{"compound": "Al4 Hg1", "space_group": "P2_1/m", "method": "r2SCAN", "compression modulus [GPa]": 57}